[r2SCAN+rVV10] single-layer WSe2 covered by orthorhombic SrZrO3(001) (remark: it rests on a soft mode; an idealized interface; this method failed its lab check): inverse interface capacitance with relaxed ions = 5.8 m²/F, added equivalent oxide thickness with relaxed ions = 2.0 Å
[r2SCAN+rVV10] MgO(100) covered by rhombohedral InSe(0001): work of separation = 0.29 J/m², shortest distance across = 3.21 Å, interface dipole = 0.29 eV
[r2SCAN] crystalline MoWC2 gate on a-HfO2, with 4.5 O/nm² at the interface (remark: a learned potential made the glass): work function of the parted electrode = 5.479 eV
[r2SCAN+rVV10] F-43m CdTe(100) on I4/mmm Rb2HgO2(001): work of separation = 0.36 J/m², shortest distance across = 2.12 Å, interface dipole = 1.93 eV